DFT results

| compound | system | theory | remark | result |
|---|---|---|---|---|
| Al_Si at the CoSi$_2$(111)/Ti(0001) coincidence interface (Si-terminated CoSi$_2$) | most stable site, one solute atom per 0.86 nm², matched at 7:12 surface cells, rotated by 10.9°, Ti strained by -2.2% and -2.2% | r²SCAN | an idealized interface, with no sites tried inside the Ti; the partner has distorted; the host has moments that may be an artifact; the interface was relaxed in a higher electronic state | shortest Al-Co distance from the solute 2.34 Å; shortest Al-Si distance from the solute 2.54 Å; Bader charge of the Al solute 2.23 e; Voronoi volume of the Al solute 13.7 Å³ |
| aluminum on Si sites in the B20 CoSi(001) / Ti-terminated TiN(111) coincidence interface | most stable site, one solute atom per 1.15 nm², matched at 6:15 surface cells, rotated by 0°, TiN strained by 1.5% and -2.4% | r²SCAN | an idealized interface, with no sites tried inside the TiN; the host has moments that may be an artifact; the interface was relaxed in a higher electronic state | shortest Al-Co distance from the solute 2.36 Å; shortest Al-Si distance from the solute 2.73 Å; shortest Al-Ti distance from the solute 2.84 Å; Bader charge of the Al solute 1.85 e; Hirshfeld magnetic moment of the Al solute 0.01 μB; Voronoi volume of the Al solute 12.9 Å³ |